Computed values

Calculations on a Σ11(332) grain boundary in Cu with a vacancy at its most open atomic site with DFT (r2SCAN) yield an excess volume of 0.607 Å and a specific resistance of 0.293 fΩ m².

Calculations on arsenic incorporated in the film on the silicon site surrounded by 6 titanium and 3 silicon atoms (site 9) in sample 1 of silicon contacted with amorphous Ti0.50Si0.50 with HSE06 + SOC yield a segregation energy from the bulk of -0.87 eV and a shift of the electron barrier of 0.017 eV.

Calculations on oxygen on a monolayer of Ir on Pt(111) at +3% strain with PET-MAD (a learned potential) yield a O adsorption energy at 1/4 ML of -3.65 eV, a O adsorption energy from 1/4 to 1/2 ML of -2.70 eV, a O adsorption energy from 1/2 to 1 ML of -2.03 eV and a upright O vibration at 1/4 ML of 381 cm⁻¹.

Calculations on a-Ti0.50Ge0.50/Ge interface model 1 with B_Ge in plane 3 (site 2, 4 Ge in the first shell) with HSE06 (our DFT code, unrelaxed, k points: 2) yield a segregation energy from the bulk of -0.13 eV and a shift of the electron barrier of 0.490 eV.

Calculations on oxygen diffusion via Si⁰–Si²⁺–O in Si(001)/SiO2 interface model B (entry 20, d(Si–Si) = 2.36 Å, ∠Si–O–Si = 142°) with HSE06 (VASP, on relaxed structures, hybrid on mesh: True, mesh: 3) yield a formation energy relative to the atom in crystalline Si of -1.20 eV.

Calculations on a-Ti0.50Si0.50/Si interface model 20 with Se_Si in plane 1 (site 1, 4 Si in the first shell) with r²SCAN (VASP, unrelaxed) yield a segregation energy from the bulk of -0.86 eV and a shift of the electron barrier of -0.460 eV.

Calculations on P hopping along Si²⁺-NH(for O)-Si⁴⁺ at a rough Si(001)/SiO2 interface (across 6: Si-O-Si 132°) at +1.0% strain with r²SCAN (CP2K, on a learned potential's structure) yield a migration barrier of 1.43 eV.

Calculations on oxygen adsorbed on +2%-strained Al(111) with a subsurface Pt layer with r²SCAN (our DFT code, free layers: 2, k points: 12, layers: 4, spin orbit: False) yield a O adsorption energy from 1/2 to 1 ML of -5.74 eV.